Calculated properties

Al₆O₁₂Te (C2/m, no. 12)
functional: HSE06
bandgap calculated with spin–orbit coupling (SOC): 4.11 eV
mass density: 4.27 g/cm³
formation energy ΔEcp relative to the most competing phases: 43 meV per atom